Calculated properties

reaction 15/2 Cu(s) + Si2H6(g) → 1/2 Cu15Si4(s) + 3 H2(g) / r²SCAN+rVV10//rev-vdW-DF2 (remark: not checked against measurements) / electronic energy change of the reaction, ΔE: -1.32 eV / thermodynamic driving force as ΔG of reaction at 200 °C, each gas at 1 bar: -2.47 eV / thermodynamic driving force as ΔG of reaction at 300 °C, each gas at 1 bar: -2.68 eV / thermodynamic driving force as ΔG of reaction at 400 °C, each gas at 1 bar: -2.89 eV
reaction 5 NiAl(s) + Ni(PF3)4(g) → 4 AlF3(s) + 3 Ni2P(s) + AlP(s) / r²SCAN+rVV10//rev-vdW-DF2 (remark: this method missed its lab check, putting depositions too far uphill) / electronic energy change of the reaction, ΔE: -20.41 eV / thermodynamic driving force as ΔG of reaction at 200 °C, each gas at 1 bar: -18.73 eV / thermodynamic driving force as ΔG of reaction at 300 °C, each gas at 1 bar: -18.38 eV / thermodynamic driving force as ΔG of reaction at 400 °C, each gas at 1 bar: -18.04 eV
conversion of MoCl4(g) + 4/3 (CH3)3CNH2(g) to Mo(s) + 4/3 CH3C(CH2)CH3(g) + 2/3 N2(g) + 4 HCl(g) / optB88-vdW//rev-vdW-DF2 (remark: this method missed its lab check, putting depositions too far uphill) / electronic energy change of the reaction, ΔE: 2.72 eV / thermodynamic driving force as ΔG of reaction at 200 °C, each gas at 1 bar: -0.16 eV / thermodynamic driving force as ΔG of reaction at 300 °C, each gas at 1 bar: -0.65 eV / thermodynamic driving force as ΔG of reaction at 400 °C, each gas at 1 bar: -1.14 eV
reaction Ta((CH3)3CN)(N(CH3)2)3(g) + Si2H6(g) → TaSi2(s) + CH3C(CH2)CH3(g) + 2 CH3NCH2(g) + 2 HCN(g) + 13/2 H2(g) / optB88-vdW//rev-vdW-DF2 (remark: this method missed its lab check, putting depositions too far uphill) / electronic energy change of the reaction, ΔE: 6.68 eV / thermodynamic driving force as ΔG of reaction at 200 °C, each gas at 1 bar: -0.58 eV / thermodynamic driving force as ΔG of reaction at 300 °C, each gas at 1 bar: -1.84 eV / thermodynamic driving force as ΔG of reaction at 400 °C, each gas at 1 bar: -3.11 eV
the reaction TiCl4(g) + 2 SiHCl3(g) + 4 H2(g) → TiSi2(s) + 10 HCl(g) / rev-vdW-DF2 (remark: this method missed its lab check, putting depositions too far uphill) / electronic energy change of the reaction, ΔE: 7.56 eV / thermodynamic driving force as ΔG of reaction at 200 °C, each gas at 1 bar: 5.54 eV / thermodynamic driving force as ΔG of reaction at 300 °C, each gas at 1 bar: 5.13 eV / thermodynamic driving force as ΔG of reaction at 400 °C, each gas at 1 bar: 4.71 eV
the reaction 2 TaI5(g) + 11 Al(CH3)3(g) → Ta2Al(s) + 10 Al(CH3)2I(g) + 13 CH3(g) / r²SCAN+rVV10//rev-vdW-DF2 (remark: this method missed its lab check, putting depositions too far uphill) / electronic energy change of the reaction, ΔE: 16.09 eV / thermodynamic driving force as ΔG of reaction at 200 °C, each gas at 1 bar: 8.10 eV / thermodynamic driving force as ΔG of reaction at 300 °C, each gas at 1 bar: 6.65 eV / thermodynamic driving force as ΔG of reaction at 400 °C, each gas at 1 bar: 5.23 eV
the reaction Ru(PhEt)(chd)(g) → Ru(s) + cyclo[C(CHCH2)CHCHCHCHCH](g) + C6H6(g) + 2 H2(g), PhEt: ethylbenzene, chd: 1,3-cyclohexadiene / r²SCAN+rVV10//rev-vdW-DF2 (remark: this method missed its lab check, putting depositions too far uphill) / electronic energy change of the reaction, ΔE: 0.73 eV / thermodynamic driving force as ΔG of reaction at 200 °C, each gas at 1 bar: -1.82 eV / thermodynamic driving force as ΔG of reaction at 300 °C, each gas at 1 bar: -2.26 eV / thermodynamic driving force as ΔG of reaction at 400 °C, each gas at 1 bar: -2.69 eV
reaction Ir(acac)(CO)2(g) + 10 H2O(g) → Ir(s) + 7 CO2(g) + 27/2 H2(g), acac: acetylacetonate / rev-vdW-DF2 (remark: this method missed its lab check, putting depositions too far uphill) / electronic energy change of the reaction, ΔE: 4.14 eV / thermodynamic driving force as ΔG of reaction at 200 °C, each gas at 1 bar: -3.14 eV / thermodynamic driving force as ΔG of reaction at 300 °C, each gas at 1 bar: -4.15 eV / thermodynamic driving force as ΔG of reaction at 400 °C, each gas at 1 bar: -5.20 eV
reaction 5 Al(CH3CH(CH2)CH3)3(g) + TiCpCl3(g) → Al3Ti(s) + AlCp(g) + AlCl3(g) + 15 CH3C(CH2)CH3(g) + 15/2 H2(g) / optB88-vdW//rev-vdW-DF2 (remark: this method missed its lab check, putting depositions too far uphill) / electronic energy change of the reaction, ΔE: 11.93 eV / thermodynamic driving force as ΔG of reaction at 200 °C, each gas at 1 bar: -3.22 eV / thermodynamic driving force as ΔG of reaction at 300 °C, each gas at 1 bar: -5.90 eV / thermodynamic driving force as ΔG of reaction at 400 °C, each gas at 1 bar: -8.60 eV
the reaction 2 AlH3(N(CH3)3)(g) + Rh(CH2CHCH2)(CO)2(g) → RhAl(s) + AlH2(CH2CHCH2)(g) + 2 N(CH3)3(g) + 2 CO(g) + 2 H2(g) / optB88-vdW//rev-vdW-DF2 (remark: this method missed its lab check, putting depositions too far uphill) / electronic energy change of the reaction, ΔE: 0.04 eV / thermodynamic driving force as ΔG of reaction at 200 °C, each gas at 1 bar: -2.69 eV / thermodynamic driving force as ΔG of reaction at 300 °C, each gas at 1 bar: -3.20 eV / thermodynamic driving force as ΔG of reaction at 400 °C, each gas at 1 bar: -3.72 eV
reaction Rh(cod)Cp(g) + 29 N2O(g) → Rh(s) + 13 CO2(g) + 11/2 H2(g) + 29 N2(g) + 3 H2O(g), cod: 1,5-cyclooctadiene / r²SCAN+rVV10//rev-vdW-DF2 (remark: this method missed its lab check, putting depositions too far uphill) / electronic energy change of the reaction, ΔE: -69.42 eV / thermodynamic driving force as ΔG of reaction at 200 °C, each gas at 1 bar: -85.93 eV / thermodynamic driving force as ΔG of reaction at 300 °C, each gas at 1 bar: -88.90 eV / thermodynamic driving force as ΔG of reaction at 400 °C, each gas at 1 bar: -91.94 eV
the reaction RhH(PF3)4(g) + SiH3CH3(g) → RhSi(s) + 4 PF3(g) + 3/2 H2(g) + CH4(g) / optB88-vdW//rev-vdW-DF2 (remark: this method missed its lab check, putting depositions too far uphill) / electronic energy change of the reaction, ΔE: -0.03 eV / thermodynamic driving force as ΔG of reaction at 200 °C, each gas at 1 bar: -3.26 eV / thermodynamic driving force as ΔG of reaction at 300 °C, each gas at 1 bar: -3.87 eV / thermodynamic driving force as ΔG of reaction at 400 °C, each gas at 1 bar: -4.48 eV
reaction Ru(EtCp)2(g) + 3/2 SiH3Cl(g) → RuSi(s) + 2 cyclo[C(CHCH3)CHCHCHCH](g) + 1/2 SiHCl3(g) + 3 H2(g) / rev-vdW-DF2 (remark: this method missed its lab check, putting depositions too far uphill) / electronic energy change of the reaction, ΔE: 0.97 eV / thermodynamic driving force as ΔG of reaction at 200 °C, each gas at 1 bar: -1.43 eV / thermodynamic driving force as ΔG of reaction at 300 °C, each gas at 1 bar: -1.86 eV / thermodynamic driving force as ΔG of reaction at 400 °C, each gas at 1 bar: -2.29 eV
reaction 31 Ni(Me-amd)2(g) + 12 SiH4(g) → Ni31Si12(s) + 62 CH3NC(CH3)NCH2(g) + 55 H2(g), Me-amd: N,N'-dimethylacetamidinate / optB88-vdW//rev-vdW-DF2 (remark: this method missed its lab check, putting depositions too far uphill) / electronic energy change of the reaction, ΔE: 36.80 eV / thermodynamic driving force as ΔG of reaction at 200 °C, each gas at 1 bar: -22.98 eV / thermodynamic driving force as ΔG of reaction at 300 °C, each gas at 1 bar: -33.26 eV / thermodynamic driving force as ΔG of reaction at 400 °C, each gas at 1 bar: -43.64 eV
reaction MoO2Cl2(g) + 3 SiH3CH3(g) → MoSi2(s) + SiCl2(g) + 2 CO(g) + 15/2 H2(g) + CH3(g) / RPBE//rev-vdW-DF2 (remark: this method missed its lab check, putting depositions too far uphill) / electronic energy change of the reaction, ΔE: 6.10 eV / thermodynamic driving force as ΔG of reaction at 200 °C, each gas at 1 bar: 0.91 eV / thermodynamic driving force as ΔG of reaction at 300 °C, each gas at 1 bar: 0.02 eV / thermodynamic driving force as ΔG of reaction at 400 °C, each gas at 1 bar: -0.89 eV
reaction TaCp(CO)4(g) + 3 Al(CH3)3(g) + 28/11 H2(g) → Al3Ta(s) + CpH(g) + 27/22 C2H4(g) + 4 CO(g) + 72/11 CH4(g) / RPBE//rev-vdW-DF2 (remark: this method missed its lab check, putting depositions too far uphill) / electronic energy change of the reaction, ΔE: -1.21 eV / thermodynamic driving force as ΔG of reaction at 200 °C, each gas at 1 bar: -4.20 eV / thermodynamic driving force as ΔG of reaction at 300 °C, each gas at 1 bar: -4.87 eV / thermodynamic driving force as ΔG of reaction at 400 °C, each gas at 1 bar: -5.50 eV